First-principles data

Si2CGe in R3m / LAK (remark: doubtful: it includes the strain energy of another functional's geometry) / E_form 0.4 eV atom⁻¹
Sn4AsBr5 in C2/m / HSE06 / E_form -0.6 eV atom⁻¹